Calculated properties

Formula  Space group  Case  Method  Remark  Result
PmScSiO$_5$  C2/c  -  DFT (r2SCAN)  -  formation energy -3.6 eV/atom
Cu3CdO4  Pm-3n  -  r2SCAN+U  -  largest atomic moment 0.60 μB; magnetisation 0.00 T; lead of parallel spins over the best other order -70.2 meV per magnetic atom
Cu$_2$GeO$_5$  P$\bar{1}$  -  DFT (r2SCAN)  -  magnetic moment 0.2 μB/atom
Sr$_{16}$Ti$_9$Tc$_7$O$_{48}$  Fm$\bar{3}$m  -  r2SCAN+U  -  magnetic moment 0.0 μB/atom
CuBS$_2$  Pna2$_1$  -  DFT (r2SCAN)  -  volume 14 Å³/atom
Nb$_8$Tc$_2$O$_{25}$  I$\bar{4}$  -  DFT (r2SCAN)  -  density 4.64 g/cm³; energy above competing phases 15 meV/atom; cohesive energy 6.46 eV/atom; states at Fermi level 0.16 per eV per atom
Fe$_2$Pd$_3$CuAl$_6$  P$\bar{3}$m1  -  DFT (PBEsol)  -  largest atomic moment 0.68 μB; magnetisation 0.00 T; size of the spin polarisation at Fermi level 0.00 %; lead of parallel spins over the best other order -6 meV per magnetic atom
Mn2NiGe  I-4m2  -  DFT (r2SCAN)  -  calculated band gap 0.0 eV
1T-zirconium(IV) selenide  -  -  r2SCAN+rVV10  -  magnetic moment 0.0 μB/atom
Cu$_3$O$_4$  Fm$\bar{3}$m  double counting: following, bands: pbesol, kelvin: 600  PBEsol+DMFT at 600 K, paramagnetic  -  paramagnet's gap by DMFT 0.0 eV; mass enhancement by DMFT 1.41; electronic heat capacity coefficient γ by DMFT, per formula unit 10.6 mJ/(mol K²); paramagnet's largest lasting local moment along one axis by DMFT 0.15 μB; largest instantaneous local moment along one axis by DMFT 0.84 μB
Sr$_2$IrO$_5$  P2$_1$/c  -  DFT (r2SCAN)  -  density 6.82 g/cm³; energy above competing phases -3 meV/atom; cohesive energy 5.19 eV/atom
MgTi$_2$O$_4$  I4$_1$/a  -  r2SCAN+U  -  volume 11 Å³/atom
Hf$_5$MnSb$_2$(310) surface  I4/mcm  -  DFT (r2SCAN)  -  surface energy 1.4 J/m2
Cu$_3$P$_2$ (tricopper diphosphide)  P2$_1$/c  non-spin-polarized  r2SCAN+rVV10  -  formation energy 0.0 eV/atom
Zn3SnSe5  P63/mmc  -  r2SCAN+rVV10  -  formation energy -0.5 eV/atom
NiCuAuSe  Immm  -  r2SCAN+rVV10  -  formation energy -0.2 eV/atom
Cu5O4F  P21/m  -  r2SCAN+rVV10  -  formation energy -0.9 eV/atom
ZrNb2Fe5  R3m  (10-10) surface  DFT (r2SCAN)  -  surface energy 2.5 J/m2
Li$_4$IrO$_4$  I4/m  -  DFT (r2SCAN)  -  bulk modulus 66 GPa
Ti10RhSb5  I422  -  DFT (r2SCAN)  -  calculated band gap 0.0 eV
LiGaAl$_2$As$_2$Se$_2$  P$\bar{4}$m2  light: 520, lifetime: 1, gap: HSE06, bands: semilocal, shift: -0.15  a photovoltaic cell's simulation (drift-diffusion from r2SCAN and HSE06, with an input set by hand)  with an input set by hand  cell efficiency under the laser at 520 nm 53.9 %; open-circuit voltage under the laser at 520 nm 1.68 V; short-circuit current per watt under the laser at 520 nm 380 mA/W; fill factor under the laser at 520 nm 85 %
Ca$_5$GeP$_2$  I$\bar{4}$m2  -  DFT (r2SCAN)  -  volume 31 Å³/atom
RhC$_2$O$_5$  P2$_1$/c  -  r2SCAN+rVV10  -  volume 13 Å³/atom
Co$_6$Pd$_3$Se$_8$  R$\bar{3}$m  -  DFT (r2SCAN)  -  density 6.81 g/cm³; energy above competing phases 88 meV/atom; cohesive energy 3.81 eV/atom; states at Fermi level 0.54 per eV per atom
CsKCoH$_3$  P$\bar{1}$  -  DFT (r2SCAN)  -  calculated band gap 0.0 eV
AlTi$_3$O$_6$  P2/c  -  r2SCAN, harmonic  -  lowest optical phonon at Γ (negative if imaginary) by r2SCAN 99 cm⁻¹; highest phonon at Γ without the LO shift by r2SCAN 755 cm⁻¹; lowest phonon among the waves that double the cell (negative if imaginary) by r2SCAN 49 cm⁻¹; most imaginary phonon (negative, or 0 if there is none) by r2SCAN 0 cm⁻¹; top of the phonon spectrum by r2SCAN 755 cm⁻¹; mean phonon frequency by r2SCAN 396 cm⁻¹
MoNi2Cu  Pmmm  -  DFT (r2SCAN)  -  volume 12 Å³/atom
Mg$_3$Fe$_{12}$Ni$_8$B$_6$(100) surface  Fm$\bar{3}$m  -  DFT (r2SCAN)  -  surface energy 2.4 J/m2
Li$_2$Zn$_3$P$_2$H$_2$  P2$_1$  -  DFT (r2SCAN)  -  density 3.46 g/cm³; cohesive energy 2.49 eV/atom
CuZr$_2$MoN$_4$  P$\bar{1}$  -  DFT (r2SCAN)  -  volume 12 Å³/atom
Ba2V5Sb5  I4/m  -  DFT (r2SCAN)  -  bulk modulus 39 GPa
Mn$_3$Fe$_9$O$_{16}$  Pm  -  r2SCAN+U  -  magnetic moment 0.8 μB/atom